- polar orthorhombic hafnium oxide (Pca21, orthorhombic), hafnium-site tantalum next to hafnium-site lanthanum (Ta_Hf–La_Hf), charge -1, spin 1/2, about C1 symmetry, nucleus: Hf with 7 O at 2.04 to 2.23 Å, 3.5 Å from the atom with the most spin: PBEsol on HSE06 geometries (remark: the electron may be partly the host's own) local spin population from Voronoi analysis 0.007 electrons
- 4H-silicon carbide, silicon-site scandium next to silicon-site gallium (Sc_Si–Ga_Si), 4H polytype, charge -1, spin 1/2, on the hexagonal site of Si and the quasi-cubic site of Si, about Cs symmetry, nucleus: Sc with 4 C at 2.10 to 2.17 Å, part of the defect, 2.12 Å from the atom with the most spin: DD-PBE0 on HSE06 geometries local spin population from Voronoi analysis 0.102 electrons